{"compound": "La4ZnCdAs8", "space_group": "I-42m, #121", "method": "r2SCAN-L", "remark": "doubtful: it includes the strain energy of another functional's geometry", "mixing energy relative to La2ZnAs4 and La2CdAs4 in the P-4m2 structure [meV per atom]": 9.692}